| Formula | Symmetry | Functional | Result |
|---|---|---|---|
| tetragonal In2NTi6 | P4/mmm | r²SCAN | formation energy -0.62 eV/atom |
| AgAlSiTe4 | I-4 | PBEsol | long-wavelength refractive index (mean over directions) 3.287 |